First-principles data

InAlAsSb (space group R3m) was studied in DFT (PBE), where its a-axis lattice constant equals 4.396 angstrom, its unit-cell edge length c equals 21.41 angstrom, its density equals 4.707 g/cc, its average distance from each atom to its closest neighbor equals 2.585 angstrom, its shortest Sb–neighbor distance in the first coordination shell equals 2.692 angstrom and its longest Sb–X distance (X = first-shell neighbor) equals 2.865 angstrom.
orthorhombic MgZnSiO4 (space group #74) (-1.2% uniaxial strain along [010]) was studied in DFT (r2SCAN), where its a-axis lattice constant equals 5.707 angstrom, its b-axis length equals 5.705 angstrom, its unit-cell edge length c equals 8.138 angstrom, its density equals 4.557 g/cc, its average distance from each atom to its closest neighbor equals 1.778 angstrom and its shortest Mg–neighbor distance in the first coordination shell equals 2.063 angstrom.
Within DFT (PBE), monoclinic ordered Sn0.2Ge0.1Si0.7 (space group #8) (+1% biaxial strain in the (010) plane) is found to have an a-axis lattice constant of 21.17 angstrom, a b-axis length of 4.025 angstrom, a unit-cell edge length c of 5.795 angstrom, a density of 3.542 g/cc, an average distance from each atom to its closest neighbor of 2.437 angstrom and a shortest Si–neighbor distance in the first coordination shell of 2.389 angstrom.
Within rev-vdW-DF2, hexagonal SnMoS4 (space group #187) is found to have an a-axis lattice constant of 3.386 angstrom, a unit-cell edge length c of 12.08 angstrom, a density of 4.747 g/cc, an average distance from each atom to its closest neighbor of 2.512 angstrom, a shortest Sn–neighbor distance in the first coordination shell of 2.557 angstrom and a longest Sn–X distance (X = first-shell neighbor) of 2.557 angstrom.